Computed values

(cyclopentadienyl)tris(dimethylamido)hafnium adsorbed on NH-terminated TiN(111) (a full NH monolayer on the sites of the next N layer) (lateral cell area: 0.93 nm²) was studied in r2SCAN+rVV10, where its change in the cell's dipole moment on adsorption (positive if its positive end points outward) equals 0.00 e Å, its adsorption-induced change in work function, ΔW equals 0.00 eV, its ΔZPE for adsorption equals 0.04 eV and its entropy of adsorption in the harmonic approximation at 250 °C and 1 bar equals -218 J/(mol K).
H2 adsorbed on amorphous MoO3 with 4.1 OH per nm² (a model of molybdenum's native oxide), carrying the product of MoOCl4 → MoOCl3* + Cl* (lateral cell area: 1.46 nm²) was studied in r2SCAN+rVV10 (remark: one patch of a glass that a learned potential made; the precursor's own reaction is doubtful), where its change in the cell's dipole moment on adsorption (positive if its positive end points outward) equals 0.01 e Å, its ΔZPE for adsorption equals 0.03 eV and its entropy of adsorption in the harmonic approximation at 250 °C and 1 bar equals -44 J/(mol K).
(cyclopentadienyl)tris(dimethylamido)hafnium adsorbed on bare platinum(111) (lateral cell area: 1.07 nm²) was studied in r2SCAN+rVV10 (remark: its electronic state is in doubt), where its change in the cell's dipole moment on adsorption (positive if its positive end points outward) equals 1.45 e Å, its adsorption-induced change in work function, ΔW equals -2.46 eV, its ΔZPE for adsorption equals 0.10 eV and its entropy of adsorption in the harmonic approximation at 250 °C and 1 bar equals -297 J/(mol K).
Within r2SCAN+rVV10, acetone adsorbed on amorphous HfO2 with 6.7 OH per nm² (1.19 nm² cell) (remark: one patch of a glass that a learned potential made) is found to have a change in the cell's dipole moment on adsorption (positive if its positive end points outward) of 0.33 e Å, a ΔZPE for adsorption of 0.05 eV and an entropy of adsorption in the harmonic approximation at 250 °C and 1 bar of -171 J/(mol K).
Within r2SCAN+rVV10, Mo(CO)6 adsorbed on bare Ir(111) (1.02 nm² cell) is found to have a change in the cell's dipole moment on adsorption (positive if its positive end points outward) of 0.20 e Å, an adsorption-induced change in work function, ΔW of -0.36 eV and a ΔZPE for adsorption of 0.01 eV.
Within r2SCAN+rVV10, H2O adsorbed on a full inhibitor layer of benzenethiol (bound by PhSH → C6H5S* + ½ H2; 5.4 per nm²) on bare copper(111) (lateral cell area: 1.48 nm²) (remark: includes a rearrangement of the surface) is found to have a change in the cell's dipole moment on adsorption (positive if its positive end points outward) of 0.04 e Å, an adsorption-induced change in work function, ΔW of -0.06 eV, a ΔZPE for adsorption of 0.10 eV and an entropy of adsorption in the harmonic approximation at 250 °C and 1 bar of -150 J/(mol K).
MoOCl4 adsorbed on Si(100) (2×1) reconstructed surface with every dimer atom capped by one Cl (lateral cell area: 1.18 nm²) was studied in r2SCAN+rVV10, where its change in the cell's dipole moment on adsorption (positive if its positive end points outward) equals -0.15 e Å, its ΔZPE for adsorption equals 0.01 eV and its entropy of adsorption in the harmonic approximation at 250 °C and 1 bar equals -166 J/(mol K).
Within r2SCAN+rVV10, H2 adsorbed on AlN(0001), with NH2 on three in four of the top Al atoms and NH3 on the rest, carrying the product of N-H* + Ru(EtCp)(dmpd) → N-Ru(EtCp)* + Hdmpd (lateral cell area: 1.00 nm²) (remark: the polar slab has an unscreened field; the precursor's own reaction is doubtful) is found to have a change in the cell's dipole moment on adsorption (positive if its positive end points outward) of 0.06 e Å, a ΔZPE for adsorption of 0.04 eV and an entropy of adsorption in the harmonic approximation at 250 °C and 1 bar of -58 J/(mol K).
Within r2SCAN+rVV10, dimethylamine adsorbed on a full inhibitor layer of (dimethylamino)trimethylsilane (bound by SiMe3(NMe2) + H* → SiC3H9* + C2H7N; 0.7 per nm²) on SiOCH, modeled as methylated amorphous SiO2 with 2.8 Si-CH3 and 1.4 OH per nm² (lateral cell area: 1.45 nm²) (remark: one patch of a glass that a learned potential made; the slab may have a lower form) is found to have a change in the cell's dipole moment on adsorption (positive if its positive end points outward) of -0.11 e Å, a ΔZPE for adsorption of 0.02 eV and an entropy of adsorption in the harmonic approximation at 250 °C and 1 bar of -137 J/(mol K).
Within r2SCAN+rVV10, tricarbonyl(2,3-dimethylbutadiene)ruthenium adsorbed on H-covered Si0.5Ge0.5(100)-(2×1) in which both atoms of every dimer carry one H each (lateral cell area: 1.22 nm²) (remark: one random arrangement of the alloy) is found to have a change in the cell's dipole moment on adsorption (positive if its positive end points outward) of 0.19 e Å, a ΔZPE for adsorption of 0.01 eV and an entropy of adsorption in the harmonic approximation at 250 °C and 1 bar of -190 J/(mol K).
Within r2SCAN+rVV10, H2 adsorbed on β-Si3N4(0001) with 6.0 OH and 6.0 NH per nm², carrying the product of O-H* + Ru(cymene)(chd) → O-Ru(cymene)(chd·H)* (1.50 nm² cell) (remark: the slab has a lower form) is found to have a change in the cell's dipole moment on adsorption (positive if its positive end points outward) of -0.01 e Å, a ΔZPE for adsorption of 0.07 eV and an entropy of adsorption in the harmonic approximation at 250 °C and 1 bar of -80 J/(mol K).
Within r2SCAN+rVV10, Si3H8 adsorbed on clean germanium (100) surface with p(2×2) ordering of buckled dimers (lateral cell area: 1.28 nm²) is found to have a change in the cell's dipole moment on adsorption (positive if its positive end points outward) of 0.32 e Å, a ΔZPE for adsorption of 0.02 eV and an entropy of adsorption in the harmonic approximation at 250 °C and 1 bar of -194 J/(mol K).